Simulation summary

According to r2SCAN shifted to the HSE06 gap, tetragonal NpCa₂LiN₄ (I4/mmm, tetragonal) has a calculated onset above band gap of 0.36 eV, an onset of direct absorption at 10 per μm of 1.62 eV, a direct absorption at 589 nm of 13 per μm and an efficiency of an ideal solar cell 0.5 μm thick by direct absorption of 22.7 %.